Calculated properties

When TaTiRu2 (Pmma) (1 + 1 superlattice) is calculated with vdW-DF3-opt2, the electronic density of states near the Fermi level (within about 0.4 eV) is 0.741 states/eV per atom. When rhombohedral Zn₂Cd₂SeTe₃ (#160) (2/2 superlattice) is calculated with DFT-LDA, the harmonic mean of the directional hole effective masses is 0.143 m_e. We ran TASK on GeIBr (P3m1) (1 + 1 superlattice) and found that its theoretical E_g is 3.08 eV. When a two-dimensional structure of SnZnS₂ (bilayer, one layer rotated by 180°, S at the hollow site) is calculated with HISS, the electronic density of states near the Fermi level (within about 0.2 eV) is 0.202 states/eV per atom. When tetragonal AgCuAuI₄ (#82) is calculated with vdW-DF3-opt2, the electronic density of states near the Fermi level (within about 0.4 eV) is 0.718 states/eV per atom. We ran GGA-PBEsol on rhombohedral Ba₄Pt₂CuAu (#160) (2/2 superlattice) and found that its mean atomic volume is 36.8 A^3/atom. When AgLaPdPtAl2 (P2/m) (1 + 1 superlattice) is calculated with N12, the ΔE_f is -0.75 eV per atom. When orthorhombic La₂Ir₂Zn (#71) is calculated with DFT-LDA, the theoretical E_g is 0.00 eV. When hexagonal NbS (niobium monosulfide) (#187) is calculated with GGA-PBEsol, the theoretical E_g is 0.00 eV. We ran r²SCAN on CsScO2 (R-3m) and found that its bulk modulus K is 102 GPa. When hexagonal ordered Ta₀.₅Nb₀.₅Ir₃ (#187) (1/1 superlattice) is calculated with GGA-PBEsol, the theoretical E_g is 0.00 eV. When tetragonal Ba₂NiPtRu₂Ge₄ (#115) (2/2 superlattice) is calculated with SevenNet-0 (machine-learned potential) (remark: doubtful: it relaxed to a cell whose proportions differ from the given one's by over 8%), the mean atomic volume is 21.5 A^3/atom. When tetragonal CrRh₃Zn₂ (#123) is calculated with SCAN+rVV10, the net spin moment is 0.40 μB per atom. When rhombohedral Sc₄Te₂SeS (#160) (1/1 superlattice) is calculated with PET-OMAD-S (machine-learned potential), the G_VRH is 50.00 GPa, the Hill Young's modulus E_H is 124.0 GPa, the elastic stiffness c11 is 134.4 GPa, the elastic stiffness c12 is 37.73 GPa, the elastic stiffness c13 is 56.94 GPa and the elastic stiffness c33 is 148.6 GPa. When L12 PtNi₃ (#221) is calculated with HSE, the electronic density of states near the Fermi level (within about 0.4 eV) is 0.480 states/eV per atom, the spin polarization near the Fermi level is -51.43 % and the highest spin magnetic moment among all atomic sites is 0.942 Bohr magnetons. We ran mBEEF on orthorhombic Pd₂B (#58) and found that its ΔE_f is -0.31 eV per atom.